compound	space group	case	theory	average electron effective mass [m_0]
CsHgAs3O6	R3	(0001) biaxial strain, ε = +1%	PBEsol	1.08
Ta3NbO10	Pmm2	+0.5% biaxial strain in the (001) plane	PBEsol	0.56